Sc5PtZn4 (space group P4/mmm) / r2SCAN / mean atoms-in-molecules (AIM) basin volume for Sc 11.8 Å³ / mean atoms-in-molecules (AIM) basin volume for Pt 27.2 Å³ / mean atoms-in-molecules (AIM) basin volume for Zn 24.2 Å³
C₁₀H₁₂N₂O₆S₂ (space group No. 14) / r²SCAN+rVV10 / mean atoms-in-molecules (AIM) basin volume for C 10.4 Å³ / mean atoms-in-molecules (AIM) basin volume for H 3.9 Å³ / mean atoms-in-molecules (AIM) basin volume for O 16.9 Å³ / mean atoms-in-molecules (AIM) basin volume for N 12.6 Å³ / mean atoms-in-molecules (AIM) basin volume for S 5.1 Å³
Ra2AmNbO6 (space group Fm-3m) / r2SCAN / mean atoms-in-molecules (AIM) basin volume for Ra 26.2 Å³ / mean atoms-in-molecules (AIM) basin volume for Am 16.8 Å³ / mean atoms-in-molecules (AIM) basin volume for Nb 8.9 Å³ / mean atoms-in-molecules (AIM) basin volume for O 14.0 Å³
MgPt₂In₄ (space group No. 166) / r2SCAN / mean atoms-in-molecules (AIM) basin volume for Mg 8.3 Å³ / mean atoms-in-molecules (AIM) basin volume for Pt 28.2 Å³ / mean atoms-in-molecules (AIM) basin volume for In 23.8 Å³